Computed values

* LaMnCuC (P4/nmm): DFT-r2SCAN d ln μ/d ln V of the magnetic moment μ 1.39, bulk modulus 93.7 GPa
* Sc₄Bi₃ (I-43d): r²SCAN+rVV10 d ln μ/d ln V of the magnetic moment μ 0.29, bulk modulus 69.4 GPa
* MnPd₄Au₄ (I4/mmm): DFT-r2SCAN d ln μ/d ln V of the magnetic moment μ 0.12, bulk modulus 161 GPa
* La₂Ni₄IrGe₃ (P-4m2): DFT-r2SCAN d ln μ/d ln V of the magnetic moment μ 13.5, bulk modulus 124 GPa
* Fe₅Ge₂ (C2/m): DFT-r2SCAN d ln μ/d ln V of the magnetic moment μ 0.69, bulk modulus 141 GPa
* YMn₂O₆ (P-31m): r²SCAN+U d ln μ/d ln V of the magnetic moment μ 0.81, bulk modulus 163 GPa
* BaNi₂Ir (R-3m): DFT-r2SCAN d ln μ/d ln V of the magnetic moment μ 2.44, bulk modulus 87.4 GPa
* Zr₃MoMn₈ (P1): DFT-r2SCAN d ln μ/d ln V of the magnetic moment μ 1.33, bulk modulus 89.0 GPa